{"compound": "NbCo", "space_group": "P-6m2", "method": "LDA", "net spin moment [μ_B/atom]": 0.19}
{"compound": "PdNiSi2", "space_group": "P2_1/m", "system": "under biaxial strain of +2% in the (001) plane", "method": "PBE", "longest center-to-vertex distance in the Pd coordination polyhedron [Å]": 2.864, "out-of-plane strain normal to (001) [%]": -2.040}
{"compound": "Zr3TiSe8", "space_group": "Pmm2", "method": "PBE+D3(BJ)", "atomic volume [Å3/atom]": 24.9}
{"compound": "SnWO5", "space_group": "Pmn2_1", "method": "RPBE", "atomic volume [Å3/atom]": 15.1}
{"compound": "ordered Ba0.5Sr0.5TiO3", "space_group": "P4/mmm", "system": "under uniaxial strain of -2.4% in the [100] direction", "method": "RPBE", "electron effective mass m* [m₀]": 0.60}
{"compound": "In2GaAs3", "space_group": "P3m1", "system": "constrained to the In2GaP3 lattice", "method": "r²SCAN", "Voigt–Reuss–Hill shear modulus [GPa]": 32.51, "E_Hill [GPa]": 87.67, "c11 [GPa]": 145.4, "c12 [GPa]": 71.70, "c13 [GPa]": 67.14}
{"compound": "ordered Si0.5Sn0.5", "space_group": "R-3m", "method": "HSE06@PBE", "computed band gap [eV]": 0.94}
{"compound": "NaYAsBr", "space_group": "R3m", "system": "under biaxial strain of +2% in the (0001) plane", "method": "LDA", "out-of-plane strain normal to (0001) [%]": -1.709}